Calculated properties

[ωB97M-V//ωB97X-D3(BJ)] gaseous GeH(vinyl), name: hydrido(vinyl)germanium: Ge-centred 4p character of the orbital holding the additional electron in the structurally relaxed anion = 83 %, C-centred 2p character of the orbital holding the additional electron in the structurally relaxed anion = 16 %, r_rms of the extra electron's orbital in the relaxed anion = 2.2 angstrom
[HSE06 on r²SCAN geometries] indium zinc oxide (amorphous, 1 In per 1 Zn), O atom (bonded to 4 In; 2.49 Å from the defect) at an O vacancy holding two H (charge 0; as two H on metals; the missing O was bonded to 4 In; nearest metals In at 2.1 Å, In at 2.2 Å, In at 2.2 Å, In at 2.3 Å and Zn at 3.5 Å) (remark: such values missed their lab check; a learned potential made the glass): nuclear quadrupole coupling constant C_Q of ¹⁷O = -1.51 MHz